DFT results

When CdKSb(100) surface (#129) (thickness t = 4.8 Å) is calculated with PBEsol, the γ_surf is 0.36 J/m2.
When the (11-20) surface of TiO (P-6m2) (5.6 Å film) is calculated with MACE-MPA-0 (machine-learned potential), the γ_surf is 1.43 J/m2.
We ran PBE on PdLi(11-20) surface (#187) (thickness t = 6.9 Å) (remark: doubtful: it includes the strain energy of another functional's geometry) and found that its γ_surf is 1.11 J/m2.
When Al2NiRh(110) surface (#123) (thickness t = 8.4 Å) is calculated with PET-OMat-S (machine-learned potential), the γ_surf is 1.57 J/m2.
When C54 TiGe2(001) surface (thickness t = 6.5 Å) is calculated with optB88-vdW (remark: doubtful: it includes the strain energy of another functional's geometry), the γ_surf is 1.59 J/m2.
When ordered CdS0.25Se0.75(010) surface (#8) (thickness t = 6.5 Å) is calculated with SevenNet-l3i5 (machine-learned potential), the γ_surf is 0.27 J/m2.
We ran r²SCAN on the (001) surface of stishovite (SiO2) (P42/mnm) (5.3 Å film) and found that its γ_surf is 1.01 J/m2. Experimentally, SiO2 (amorphous) has a mean surface energy of 0.26 J/m² (296 K, total surface energy, anhydrous, heat of solution).
When VN(11-20) surface (#186) (thickness t = 5.9 Å) is calculated with PBEsol, the γ_surf is 1.73 J/m2.
We ran PBE on ordered Mg0.5Zn0.5O(11-20) surface (#166) (thickness t = 7.5 Å) (remark: doubtful: it includes the strain energy of another functional's geometry) and found that its γ_surf is 1.76 J/m2.
When the (010) surface of WMo (Cmmm) (6.7 Å film) is calculated with PBE+rVV10L (remark: doubtful: it includes the strain energy of another functional's geometry), the γ_surf is 3.54 J/m2.
When GaInScN3(11-20) surface (#156) (thickness t = 7.9 Å) is calculated with PBEsol, the γ_surf is 2.08 J/m2.
We ran PBE on cubic AlP(110) surface (thickness t = 7.8 Å) and found that its γ_surf is 0.89 J/m2.
When Sn2CuCo(11-20) surface (#164) (thickness t = 8.0 Å) is calculated with PBEsol, the γ_surf is 1.35 J/m2.
We ran PBE on WCoP(100) surface (#62) (thickness t = 8.7 Å) and found that its γ_surf is 2.84 J/m2.
We ran r²SCAN on the (100) surface of ZrO2 (Pca21) (7.9 Å film) and found that its γ_surf is 1.41 J/m2. Experiment gives ZrO2 (monoclinic, P21/c) a mean surface energy of 2.9 J/m² (surface enthalpy, hydrated surface, averaged over facets, calorimetry on nanoparticles).
When InNi2Sb(100) surface (#31) (thickness t = 3.8 Å) is calculated with SevenNet-0 (machine-learned potential), the γ_surf is 0.77 J/m2.
When L12 FePd3(111) surface (thickness t = 9.0 Å) is calculated with MACE-MPA-0 (machine-learned potential), the γ_surf is 1.41 J/m2.
When the (100) surface of Ga3PAs2 (Pmn21) (7.9 Å film) is calculated with PBEsol, the γ_surf is 0.73 J/m2.
We ran RPBE on Cu3Au-type MnPt3(111) surface (thickness t = 4.5 Å) (remark: doubtful: it includes the strain energy of another functional's geometry) and found that its γ_surf is 1.38 J/m2.
When the (110) surface of Ta2MoCo (Fm-3m) (8.8 Å film) is calculated with PET-OMat-S (machine-learned potential), the γ_surf is 2.33 J/m2.
When rutile ZnF2(110) surface (thickness t = 13.6 Å) is calculated with PBE+D3(BJ) (remark: doubtful: it includes the strain energy of another functional's geometry), the γ_surf is 0.56 J/m2.
When SnZnO3(001) surface (#12) (thickness t = 5.9 Å) is calculated with PBEsol, the γ_surf is 0.73 J/m2.
We ran RPBE on hcp Cd(0001) surface (thickness t = 10.6 Å) and found that its γ_surf is 0.15 J/m2. In the lab, Cd (phase not stated) shows a mean surface energy of 0.67 J/m² (573 K).
When Ba2S3(110) surface (#109) (thickness t = 8.3 Å) is calculated with PBEsol, the γ_surf is 0.44 J/m2.